PBEsol+D3(BJ) run on (11-20) RbCsHCl surface in R3m, #160, 4.5 Å thick finished: surface energy = 0.3 J m-2
SevenNet-l3i5 (machine-learned potential) run on (11-20) GaIn3AsSb3 surface in R3m, #160, 6.7 Å thick finished: surface energy = 0.3 J m-2
mBEEF run on Co2Pt3 intermetallic in I4/mmm, #139, (110)-oriented surface, 7.6 Å thick (remark: doubtful: it includes the strain energy of another functional's geometry) finished: surface energy = 2.0 J m-2
PBEsol run on tungsten ruthenium nickel silicide (W2RuNi2Si4) in P3m1, #156, (11-20)-oriented surface, 5.9 Å thick finished: surface energy = 2.1 J m-2
PBEsol run on Cr2Al in P-3m1, (10-10) surface, 10.5 Å film finished: surface energy = 3.4 J m-2
PET-OMat-S (machine-learned potential) run on Mg2NiAg intermetallic in P4/mmm, #123, (110)-oriented surface, 19.5 Å thick finished: surface energy = 1.0 J m-2
r2SCAN run on Zr4Cu3 intermetallic in I4/mmm, #139, (110)-oriented surface, 11.4 Å thick finished: surface energy = 1.8 J m-2
r2SCAN run on (100) USiS surface in P4/nmm, #129, 5.6 Å thick (remark: doubtful: it includes the strain energy of another functional's geometry) finished: surface energy = 1.4 J m-2
PET-OMAD-S+D3(BJ) (machine-learned potential) run on LiZrPtGa intermetallic in F-43m, #216, (110)-oriented surface, 11.1 Å thick finished: surface energy = 2.4 J m-2
SevenNet-l3i5 (machine-learned potential) run on perovskite SrIrO3 in Pnma, (001) surface, 5.5 Å film finished: surface energy = 0.8 J m-2
N12 run on (100) Zn2SrGeSi surface in I4mm, #107, 4.3 Å thick (remark: doubtful: it includes the strain energy of another functional's geometry) finished: surface energy = 0.9 J m-2
LDA run on Mg2LaPt2 in I4/mmm, (100) surface, 6.1 Å film (remark: doubtful: it includes the strain energy of another functional's geometry) finished: surface energy = 1.3 J m-2
r2SCAN+SOC run on hafnium zirconium niobium silicide (HfZrNb2Si2) in I4mm, #107, (100)-oriented surface, 5.7 Å thick (remark: doubtful: it includes the strain energy of another functional's geometry) finished: surface energy = 2.5 J m-2
HSE06 run on CaO2 (calcium dioxide) in Immm, #71, (001)-oriented surface, 9.1 Å thick finished: surface energy = 0.7 J m-2
HSE06 run on MgAg8Sn2 intermetallic in C2/m, #12, (110)-oriented surface, 11.8 Å thick (remark: doubtful: it includes the strain energy of another functional's geometry) finished: surface energy = 0.9 J m-2
r2SCAN run on La6Ag2Zn intermetallic in P-3m1, #164, (11-20)-oriented surface, 10.9 Å thick finished: surface energy = 0.7 J m-2
PET-OMat-S (machine-learned potential) run on yttrium nickel fluoride (Y2NiF8) in C2/m, #12, (110)-oriented surface, 16.5 Å thick finished: surface energy = 1.0 J m-2
PBEsol run on Sc5Ru4In intermetallic in P4/mmm, #123, (101)-oriented surface, 6.3 Å thick finished: surface energy = 2.1 J m-2
PBEsol run on TaNb2Mo3 intermetallic in P4/mmm, #123, (110)-oriented surface, 6.8 Å thick finished: surface energy = 3.0 J m-2
PET-OMat-S (machine-learned potential) run on lanthanum nickel germanide (LaNiGe2) in Cmcm, #63, (001)-oriented surface, 8.4 Å thick finished: surface energy = 1.0 J m-2
r2SCAN+SOC run on copper nickel oxide (CuNiO2) in C2/m, #12, (100)-oriented surface, 12.1 Å thick (remark: doubtful) finished: surface energy = 1.3 J m-2
vdW-DF2 run on (010) K2S2O5 surface in P21/m, #11, 6.1 Å thick (remark: doubtful: it includes the strain energy of another functional's geometry) finished: surface energy = 0.4 J m-2
PET-OMAD-S (machine-learned potential) run on YSc2Pd4Zn intermetallic in R-3m, #166, (11-20)-oriented surface, 9.1 Å thick finished: surface energy = 1.2 J m-2
WC run on (010) Zn2Hg2S3Se surface in Cm, #8, 10.0 Å thick (remark: doubtful: it includes the strain energy of another functional's geometry) finished: surface energy = 0.4 J m-2